GGA-PBEsol predicts that IrPtCo₆Ni₂ (Pm) has an alloy formation enthalpy from the R3m parent compounds IrCo₃Ni and PtCo₃Ni of 5.809 meV/atom, a Voigt-Reuss-Hill Poisson ratio ν_VRH of 0.287, a speed of sound (longitudinal, polycrystalline) of 5.820 km/s, an aggregate shear-wave velocity V_S of 3.183 km/s and a Debye temperature derived from elastic moduli of 467.4 K.